DFT results

## an O vacancy near the interface of SiO2 on the polar faces of 4H-SiC, 3.1 Å into the amorphous SiO2 from interface 1, the Si face, (0001), of 4H-SiC against SiO2, total charge 0, reaction: Si-Si + a free H atom → Si• + H-Si, or a bridge of H
HISS results
remark: one path at one site in one model; not checked against measurements
relative energy of the transition state, referenced to the neutral site plus a free H atom: 1.51 eV
final-state energy relative to the neutral site and a free H atom: -0.87 eV

## ordinary Si–O bond near the interface between the SiO2 film and the GaN(1-100) surface, 1.3 Å into the amorphous SiO2 from interface 1, total charge 0, reaction: among the atoms of Si-O + a free H atom, a step that forms O-H
LC-ωPBE results
remark: one path at one site in one model; a more direct path may be much lower; not checked against measurements
relative energy of the transition state, referenced to the neutral site plus a free H atom: 1.61 eV